First-principles data

We ran GGA-PBEsol on Ga3Al3As4Sb2 (space group P3m1) and found that its calculated energy gap between occupied and unoccupied states is 0.000 eV.